Crystal, System, Theory, Remark, Result
wurtzite AlN(0001) sandwiched between short-circuited Ru(0001) electrodes, "8 cation planes thick, hcp Ru strained to fit the film, abrupt single-domain model, with 1/3 N added for each outermost cation at its top interface, polarized toward the top interface, planes counted from the interface that the polarization points away from", r²SCAN+rVV10, not checked against measurements, local density of states at the Fermi energy in cation plane 7 0.0019 per eV per cation; local density of states at the Fermi energy in cation plane 8 0.014 per eV per cation
(001)-oriented polar orthorhombic Hf₀.₅Zr₀.₅O₂ (space group Pca2_1) between short-circuited (110)-oriented tungsten electrodes, "8 cation planes thick, ordered alloy, bcc W strained to fit the film, abrupt single-domain model, polarization counted from cubic fluorite, with Sc in place of all the outermost cations and 1/2 O removed for each outermost cation at its top interface, polarized toward the top interface, planes counted from the interface that the polarization points away from", r²SCAN+rVV10, not checked against measurements; the film became distorted at an interface, local density of states at the Fermi energy in cation plane 7 0.014 per eV per cation; local density of states at the Fermi energy in cation plane 8 0.17 per eV per cation
"w-Ga₀.₆₇Sc₀.₃₃N(0001) parallel-plate capacitor (CoAl(110) plates, shorted, V = 0)", "8 cation planes thick, ordered alloy with zigzag chains of the rarer cation, CsCl-type CoAl strained to fit the film, abrupt single-domain model, planes counted from the interface that the polarization points away from", r²SCAN+rVV10, not checked against measurements; the electrode is strained by up to 6.6%, local density of states at the Fermi energy in cation plane 7 0.011 per eV per cation; local density of states at the Fermi energy in cation plane 8 0.054 per eV per cation
wurtzite-phase Ga₀.₆₇Sc₀.₃₃N (0001) layer between two grounded Ru-terminated RuAl (001) contacts, "8 cation planes thick, ordered alloy with zigzag chains of the rarer cation, CsCl-type RuAl strained to fit the film, single domain, planes counted from the interface that the polarization points away from", r²SCAN+rVV10, not checked against measurements; an interface reacted, local density of states at the Fermi energy in cation plane 7 0.031 per eV per cation; local density of states at the Fermi energy in cation plane 8 0.066 per eV per cation
a shorted capacitor of tetragonal (P4mm) KNbO3 (001) between Pt(001) electrodes, "16 cation planes thick, ending in NbO2 below and KO above, fcc Pt strained to fit the film, abrupt single-domain model, polarized toward the top interface, reached by spontaneous reversal from the opposite polarity, planes counted from the interface that the polarization points away from", r²SCAN+rVV10, not checked against measurements, local density of states at the Fermi energy in cation plane 7 7.9e-05 per eV per cation; local density of states at the Fermi energy in cation plane 8 9.7e-07 per eV per cation; local density of states at the Fermi energy in cation plane 9 4.5e-05 per eV per cation; local density of states at the Fermi energy in cation plane 10 8.6e-07 per eV per cation; local density of states at the Fermi energy in cation plane 11 0.00036 per eV per cation; local density of states at the Fermi energy in cation plane 12 6.9e-06 per eV per cation
wurtzite AlN(0001) film sandwiched between two Al(111) electrodes under short-circuit boundary conditions, "12 cation planes thick, fcc Al strained to fit the film, abrupt single-domain model, planes counted from the interface that the polarization points away from", r²SCAN+rVV10, not checked against measurements; an electrode reconstructed, local density of states at the Fermi energy in cation plane 7 5.2e-07 per eV per cation; local density of states at the Fermi energy in cation plane 8 2.9e-06 per eV per cation; local density of states at the Fermi energy in cation plane 9 3.9e-05 per eV per cation; local density of states at the Fermi energy in cation plane 10 0.00034 per eV per cation; local density of states at the Fermi energy in cation plane 11 0.0042 per eV per cation; local density of states at the Fermi energy in cation plane 12 0.032 per eV per cation
(001)-oriented polar orthorhombic Hf₀.₅Zr₀.₅O₂ (space group Pca2_1) between short-circuited (110)-oriented molybdenum electrodes, "8 cation planes thick, ordered alloy, bcc Mo strained to fit the film, abrupt single-domain model, polarization counted from cubic fluorite, polarized from bottom to top, with one added O atom between cation planes 7 and 8 from the bottom, one per 79 Å², neutral cell, planes counted from the interface that the polarization points away from", r²SCAN+rVV10, not checked against measurements; the defect may be spread over several sites, local density of states at the Fermi energy in cation plane 7 0.0076 per eV per cation; local density of states at the Fermi energy in cation plane 8 0.15 per eV per cation
"shorted KNbO₃-based FeCAP (P4mm phase, (001) orientation) with V(001) electrodes", "17 cation planes thick, ending in KO, bcc V strained to fit the film, started as one domain, polarity named as it started, planes counted from the interface that the polarization points away from", r²SCAN+rVV10, "not checked against measurements; the electrode is strained by up to 5.8%; the film split into two opposed domains, so its polarization and field are only means", local density of states at the Fermi energy in cation plane 7 0.0069 per eV per cation; local density of states at the Fermi energy in cation plane 8 0.69 per eV per cation; local density of states at the Fermi energy in cation plane 9 0.011 per eV per cation; local density of states at the Fermi energy in cation plane 10 0.98 per eV per cation; local density of states at the Fermi energy in cation plane 11 0.012 per eV per cation; local density of states at the Fermi energy in cation plane 12 0.82 per eV per cation
wurtzite-phase Al₀.₆₇Sc₀.₃₃N (0001) layer between two grounded Ti-terminated TiN (111) contacts, "8 cation planes thick, ordered alloy with zigzag chains of the rarer cation, rock-salt TiN strained to fit the film, abrupt single-domain model, with 1 N removed and 1 O added for each outermost cation at its top interface, polarized away from the top interface, planes counted from the interface that the polarization points away from", r²SCAN+rVV10, not checked against measurements; the electrode is strained by up to 5.6%, local density of states at the Fermi energy in cation plane 7 0.0059 per eV per cation; local density of states at the Fermi energy in cation plane 8 0.021 per eV per cation